Computed values

Calculations on a Ga atom (bonded to 5 O; 3.30 Å from the defect) at interstitial H (charge -1; as H on metal; nearest metals Zn at 1.7 Å, In at 1.9 Å, Zn at 2.7 Å, In at 2.9 Å and Ga at 3.3 Å) in InGaZnO4 with an amorphous structure with r2SCAN (remark: such values missed their lab check; a learned potential made the glass; usually not the lowest form at this charge; includes a lasting rearrangement of the glass) yield a quadrupole coupling C_Q of ⁷¹Ga of 13.0 MHz and a field-gradient asymmetry η of 0.85.